- diamond cubic Si (Fd-3m), S on Si's site next to interstitial C, charge +1, spin 1/2, about Cs symmetry, nucleus: Si with 4 Si at 2.35 to 2.36 Å, 3.37 Å from the atom with the most spin, mean of 2 alike: PBEsol on HSE06 geometries (remark: another electronic state than HSE06's; the isotropic part lacks core polarization) ²⁹Si Fermi contact term -4.54 MHz, b(²⁹Si) (A∥ = a + 2b) -2.10 MHz